Calculated properties

Within DD-PBE0 on HSE06 geometries, a $\mathrm{N_{O}}$ center in HfO$_2$ (Pca2$_1$) (0 charge state, spin-1/2, at the O site with 3 Hf neighbors at an average distance of 2.10 Å, near-C1 symmetry) (remark: the electron may be partly the host's own) is found to have a total net spin on hafnium atoms of -0.01 electrons, a total net spin on nitrogen atoms of 0.83 electrons and a total net spin on oxygen atoms of 0.18 electrons.
A $\mathrm{Ti_{Hf}}$ center in ZrHfO$_4$ (Pc) (polar orthorhombic phase, Hf and Zr in alternate (001) planes, charge -2, spin 1, about C1 symmetry) was studied in r²SCAN on HSE06 geometries, where its total net spin on hafnium atoms equals 0.05 electrons, its total net spin on oxygen atoms equals 0.26 electrons, its total net spin on titanium atoms equals 1.53 electrons and its total net spin on zirconium atoms equals 0.16 electrons.
A $\mathrm{V_{O}}$ center in zircon-type HfSiO$_4$ (q = +1, S = 1/2, approximate Cs symmetry) was studied in DD-PBE0 on HSE06 geometries (remark: this charge is never the stable one), where its total net spin on hafnium atoms equals 0.12 electrons, its total net spin on oxygen atoms equals 0.34 electrons and its total net spin on silicon atoms equals 0.54 electrons.